Computed values

Q: What does DD-PBE0 on HSE06 geometries give for the point defect H_i in rutile (TiO2) (charge 0, spin 1/2, about C1 symmetry, nucleus: Ti with 6 O at 1.97 to 2.12 Å, with the most spin) (remark: hardly checked against measurements for such a metal; much of the isotropic part may be the PAW potential's error; the orbital term is left out, and may be large)?
A: The isotropic HFCC of titanium-47 is 25.1 MHz.